Simulation summary

AlInHf2 (P4/mmm, no. 123) by r2SCAN → ⟨V_Bader⟩(Hf) 18.1 Å³, ⟨V_Bader⟩(In) 24.5 Å³, ⟨V_Bader⟩(Al) 19.3 Å³
Cu2RhSr2 (Immm, no. 71) by r2SCAN (remark: metallic, and in good metals electrons carry most of the heat) → ratio of bulk modulus to shear modulus 2.34, speed of sound (longitudinal) 3.76 km s⁻¹, transverse wave speed c_T 1.96 km s⁻¹, Debye velocity 2.20 km s⁻¹, Debye temperature 233 K, minimum lattice thermal conductivity 0.54 W/mK
Cd2CaCl6 (R3, no. 146) by r2SCAN+rVV10 → valence-band separation E_v1 − E_v2 0.00 eV
K2NaI3 (Immm) by r2SCAN+rVV10 → distance between the nearest sodium and iodine atoms 3.25 angstrom, distance between the nearest potassium and iodine atoms 3.44 angstrom